Simulation summary

At the HSE06 on r2SCAN geometries level, an O atom (neighbours Ga at 1.84 Å (which has 4 O), Ga at 1.88 Å (5 O), In at 2.09 Å (4 O); 2.92 Å from the defect) at an O vacancy with one H 3.9 Å away (charge 0; as H on metal; the missing O was bonded to 1 In and 2 Ga; the metals nearest to the vacant site are Ga at 1.8 Å, In at 1.8 Å, Ga at 2.3 Å, In at 3.3 Å and Ga at 3.5 Å) in non-crystalline In-Ga oxide of metal composition In:Ga = 1:5 (remark: not checked against measurements; a learned potential made the glass; this form is never the stable one in HSE06) shows a ¹⁷O Fermi contact term of -53.0 MHz, an oxygen-17 principal hyperfine parameter A of smallest magnitude of -41.3 MHz, an intermediate-magnitude principal value of the ¹⁷O hyperfine tensor of -41.5 MHz and a largest-magnitude principal value of the ¹⁷O hyperfine tensor of -76.1 MHz.